Calculated properties

Within GGA-PBEsol, Na2Li2OSe [R3m] (on the lattice of Na2Li2OTe) is found to have a mean nearest-neighbour (NN) spacing of 2.335 angstrom and a Se-site bond length averaged over the 8 nearest neighbours of 2.799 angstrom.

An atomically thin sheet of GeBi₂Te₄ was studied in GGA-PBE (remark: doubtful), where its ionization energy equals 5.34 eV.